* NbMoN2 (space group P3m1), Ta substituting for Nb (site 2 of 2), 1 in 8: PBE substitutional energy 0.21 eV
* Ga3InSe2S2 (space group P3m1), Al-on-In substitution, 1/4 substitution: r²SCAN+rVV10 (remark: doubtful: it includes the strain energy of another functional's geometry) substitutional energy -0.89 eV
* NbBiK2O6 (space group Fm-3m), W-on-Bi substitution, 1/4 substitution: r2SCAN substitutional energy -6.51 eV
* CaNiH3 (space group R-3m), Cd substituting for Ca, 1 in 7: SevenNet-l3i5 (machine-learned potential) substitutional energy 2.52 eV
* Ba2LaCu2TaO8 (space group P4/mmm), N substituting for O (2-fold site), 1 in 16: PBE substitutional energy 4.98 eV
* NiAs-type zirconium monotelluride, Br-on-Te substitution, 1/18 substitution: PET-OMat-S (machine-learned potential) substitutional energy 0.69 eV
* Hf3S5Se (space group P3m1), As-on-S substitution (site 1 of 5), 1/20 substitution: r²SCAN+D3(BJ) substitutional energy 2.96 eV
* TaSiAs (space group P4/nmm), Hf-on-Ta substitution, 1/8 substitution: LDA (remark: doubtful: it includes the strain energy of another functional's geometry) substitutional energy -0.70 eV
* TiSi2O6 (space group C2), Ag-on-Ti substitution, 1/4 substitution: r²SCAN+D3(BJ)-ATM (remark: doubtful: it includes the strain energy of another functional's geometry) substitutional energy 13.32 eV
* SnHfGe2O8 (space group I-4), Ga-on-Ge substitution (site 1 of 2), 1/8 substitution: MACE-MPA-0 (machine-learned potential) substitutional energy 0.48 eV
* Pt4Ti4Ge3Si (space group Amm2), Zr-on-Ti substitution (site 2 of 3), 1/8 substitution: PW91 (remark: doubtful: it includes the strain energy of another functional's geometry) substitutional energy -0.25 eV
* InSc2N3 (space group P-3m1), Cd-on-In substitution, 1/8 substitution: SCAN (remark: doubtful: it includes the strain energy of another functional's geometry) substitutional energy 1.74 eV